Simulation summary

## O vacancy near the interface of SiO2 on both polar faces of 4H-SiC, 2.6 Å into the amorphous SiO2 from interface 2, the C face, (000-1), of 4H-SiC against SiO2, total charge 0, reaction: Si-Si + H2O → Si-OH + H-Si
HISS results
remark: one path at one site in one model; an end point may not be fully relaxed; the top is that of the reactants' approach, before the bond breaks; the bond breaks after this top; not checked against measurements
energy of the transition state relative to the neutral site alone and H2O in the gas: 0.77 eV